Calculated properties

r²SCAN+rVV10 gives the band of the antisymmetric Si-O stretch of O bonded to two Si (one mode per cell) at the reacting site after the step O-SiMe3* + SiH2(NEt2)2 → O-SiH2(NEt2)* + SiMe3(NEt2) (earlier: SiMe3(NMe2) binds at O-H and loses NMe2 as HNMe2) on SiO2(101) (α-cristobalite, 4.9 single silanols/nm²) (A_cell = 1.6 nm²) (remark: the product may have lower forms) a mean bond distance of the stretching bonds of 1.620 Å and a Cartesian force constant of the bonded pair projected onto the bond axis of 26.4 eV/Å².